{"formula": "TiVGe₂Si₂", "sg": "No. 5", "case": "sheared by +1.2% between the [010] and [100] axes", "xc": "PET-MAD-S 1.6 (machine-learned potential)", "energy relative to the unstrained structure [meV per atom]": 0.689, "tangential stress [GPa]": 1.309}
{"formula": "ordered Ga₁.₅Al₀.₅BN₃", "sg": "No. 8", "case": "under 5 GPa", "xc": "HSE06@PBE", "calculated direct band gap [eV]": 4.240}
{"formula": "beryllium selenate", "sg": "No. 82", "case": "at the lattice parameters of BeSO₄", "xc": "GGA-PBEsol", "electron effective mass [m₀]": 0.71}
{"formula": "In₄Al₂P₅As", "sg": "No. 25", "xc": "PET-MAD-S 1.6 (machine-learned potential)", "enthalpy of formation [eV atom⁻¹]": -0.5}
{"formula": "CuPdNiGa", "sg": "No. 216", "xc": "LAK", "calculated energy band gap [eV]": 0.0}
{"formula": "Sc2O2Se", "sg": "I4/mmm", "xc": "GGA-PBEsol", "unit cell dimension a [angstrom]": 3.583, "unit cell dimension c [angstrom]": 11.22, "ρ_calc [g/cc]": 4.633, "mean distance to the closest neighbouring atom [angstrom]": 2.267}
{"formula": "Ti₂TaRu₃", "sg": "No. 123", "xc": "GGA-PBE", "enthalpy of formation [eV atom⁻¹]": -0.6}
{"formula": "Li₆CSe", "sg": "No. 187", "case": "at the lattice parameters of Li₆CS", "xc": "r²SCAN", "mean density of states in a window of roughly ±0.2 eV centred on E_F [states/eV per atom]": 0.092}
{"formula": "antifluorite rubidium telluride", "sg": "No. 225", "xc": "GGA-PBEsol", "remark": "without LO-TO splitting", "highest Γ-point phonon frequency [cm^-1]": 83}
{"formula": "Ga₂AlAs₃", "sg": "No. 156", "xc": "GW (G0W0@PBE)", "calculated energy band gap [eV]": 1.5}
{"formula": "Y₂ScBiO₆", "sg": "No. 146", "xc": "SevenNet-0 (machine-learned potential)", "C44 [GPa]": 52.84, "VRH Poisson's ratio": 0.342, "speed of sound (longitudinal, polycrystalline) [km/s]": 5.767, "speed of sound (shear waves, polycrystal) [km/s]": 2.828, "Debye temperature (elastic) [K]": 386.1}
{"formula": "WGeSi", "sg": "No. 107", "case": "+0.5% isotropic strain within the (001) plane", "xc": "GGA-PBE", "unit cell dimension a [angstrom]": 3.302, "unit cell dimension c [angstrom]": 8.065, "ρ_calc [g/cc]": 10.75, "mean distance to the closest neighbouring atom [angstrom]": 2.647, "distance from tungsten to the closest atom in its first coordination shell [angstrom]": 2.661, "d_max from W to its first coordination shell [angstrom]": 2.756}
{"formula": "Cs2SnGeBr6", "sg": "P4/m", "case": "+0.8% biaxial strain in the (100) plane", "xc": "DFT-LDA", "remark": "doubtful: the gap is so narrow that the bands may be inverted", "hole effective mass m_h* harmonically averaged over directions [m₀]": 0.037}
{"formula": "molybdenum disulfide", "case": "2D slab", "xc": "DFT-LDA", "remark": "without LO-TO splitting", "highest Γ-point phonon frequency [cm^-1]": 478}
{"formula": "ordered MgSn₀.₅Ge₀.₅O₃", "sg": "No. 146", "xc": "GGA-PBEsol", "enthalpy of formation [eV atom⁻¹]": -2.1}
{"formula": "ScSr₂NbO₆", "sg": "No. 123", "xc": "GGA-PBEsol", "remark": "doubtful", "hole effective mass m_h* harmonically averaged over directions [m₀]": 1.399}